compound, method, result
P-3m1 Cs2PtC2(11-20) on Pnna GeAsSe(001), r2SCAN+rVV10, interfacial work of separation 0.52 J m⁻²; shortest interatomic distance across the interface 2.57 angstrom; interface dipole barrier -2.12 eV
AlF3(01−12) covered by Al(111), r2SCAN+rVV10 with HSE06 band edges, Schottky barrier Φn 2.44 eV